Computed values

r²SCAN+rVV10 gives FeMnCuTe₃ (P2₁/m) a magnetic moment on the manganese atom of 3.90 μ_B and a magnetic moment on the iron atom of -2.98 μ_B.

r²SCAN+rVV10 gives Bi₅Sr₃ (Fdd2) a ħω_p of 2.39 eV, an rms electron group velocity at EF of 3.87 ×10⁵ m/s, a figure of merit ρ0λ of 37.6 ×10⁻¹⁶ Ω m², a smallest principal plasma frequency of 1.76 eV, a plasma frequency along the direction where it is highest of 2.65 eV and a ρ0λ along the best axis of 31.8 ×10⁻¹⁶ Ω m².

r²SCAN+rVV10 predicts that K2AgCu2Cl6 (C2/m) has a nearest-neighbour Cu–Cl distance of 2.17 Å, a nearest-neighbour Ag–Cl distance of 2.60 Å and a nearest-neighbour K–Cl distance of 3.10 Å.

r²SCAN gives RuTa₂B₂ (P4/mnc) a worst-axis ρ0λ of 19.5 ×10⁻¹⁶ Ω m².

r²SCAN predicts that V2RhPd3 (Pmm2) has a ħω_p of 2.85 eV, an rms electron group velocity at EF of 2.45 ×10⁵ m/s, a figure of merit ρ0λ of 17.9 ×10⁻¹⁶ Ω m², a smallest principal plasma frequency of 2.45 eV, a plasma frequency along the direction where it is highest of 3.50 eV and a ρ0λ along the best axis of 13.8 ×10⁻¹⁶ Ω m².

r²SCAN predicts that GaHf₄C₂ (Cmcm) (remark: metallic, and in good metals electrons carry most of the heat) has a carrier thermal conductivity at 300 K according to the Wiedemann–Franz law of 22 W/m·K, a ratio of bulk to shear moduli (K/G) of 1.49, a longitudinal acoustic velocity of 5.22 km s⁻¹, a transverse acoustic velocity of 3.10 km s⁻¹, a Debye-averaged speed of sound of 3.44 km s⁻¹, a ΘD of 409 K and a minimal lattice thermal conductivity (k_min) of 1.0 W/m·K.

r²SCAN+rVV10 gives C₂H₁₂Br₄HgN₆ (C2/c) an electron effective mass along a direction 8° from [10−1] of 0.99 m0, an electron effective mass along b of 1.0 m0 and an effective mass of conduction electrons along a direction inclined 21° to the reciprocal lattice vector a* of 1.1 m0.

r²SCAN predicts that Sn₄Ir₂Y₃ (C2/m) has a bare conduction-electron plasma energy Ep of 2.82 eV, a lowest unscreened intraband plasma energy over electric-field directions of 2.11 eV, a lowest bulk plasmon energy of 14.53 eV, a solar absorptivity of the opaque material of 49 %, a visible transmittance T_vis at a film thickness of 10 nm of 25 % and a hyperbolic bandwidth of 0.00 eV.

r²SCAN shifted to the HSE06 gap gives AuRb₃H₄ (Pmmn) a photon energy hν at the 1 per micron onset of direct absorption of 3.02 eV, a calculated absorption onset energy minus bandgap of 0.18 eV, a photon energy hν at the 10 per micron onset of direct absorption of 3.29 eV, a direct contribution to the absorption coefficient at 589 nm of 0.00 per μm and a theoretical maximum power conversion efficiency of a 0.5 μm thick solar cell from direct absorption of 4.5 %.

r²SCAN+rVV10 predicts that PuNa₂Se₃ (C2/m) has an electron effective mass mn* (density of states) of 9.2 m0, a conduction band effective density of states Nc at 300 K of 7e+20 per cm³, a separation between the lowest conduction band and the next one of the same spin of 0.00 eV, an effective mass of holes of 2.1 m0, an effective hole mass for density of states calculations of 4.0 m0 and an effective density of states for holes at T = 300 K of 2e+20 per cm³.

r²SCAN shifted to the HSE06 gap predicts that Na2TiOS2 (P21/c) has a n (E ∥ c, λ = 589 nm) of 1.98, an index of refraction along b at a wavelength of 589 nm of 2.14 and an index of refraction for 589 nm light polarized perpendicular to the bc-plane of 2.33.

r²SCAN+rVV10 predicts that Ce₂NaRbS₄ (Imma) has an E_form of -2.06 eV/atom.